First-principles data

Crystal  Space group  Case  Theory  Remark  Ballistic conductance per unit width [G₀/nm]  Ballistic conductance per unit area [×10¹⁵ S/m²]  Ratio of ballistic conductance per cross-sectional area to that of the bulk  (σ/τ)/(σ/τ)_bulk at equal constant τ
Ta₂N (tantalum nitride)  P-3m1  freestanding 0.47 nm (01-11) film, 6 atomic layers, both faces Ta-terminated and cut 0.18 Å above the next N layer, 300 K, current along [2-1-10]  r²SCAN  not checked against measurements  3.50  0.579  0.823  0.485